Computed values

RbCdCrCl6 [P312], Ti on the Cr site (Ti_Cr), 1 of 6 replaced by GAM -> total spin moment per cell 16 Bohr magnetons, maximum local spin moment 3.120 Bohr magnetons
Ti3Co2Li3 [P-62m] by PBEsol -> calculated bandgap 0.00 eV
Mg2HgZn2S5 [Cm], neutral Mg vacancy defect (v_Mg) (site 1 of 2), 30 atoms per supercell by N12 (remark: doubtful: the moment doesn't fit the electron count, so bands are partly filled on this k-mesh) -> total spin moment per cell 1.001 Bohr magnetons, maximum local spin moment 0.204 Bohr magnetons
YSc2N [R-3m] by r2SCAN -> average DOS within approximately ±0.2 eV of the Fermi level 1.151 states/eV per atom, mean carrier speed at the Fermi energy 1.929 10⁵ m/s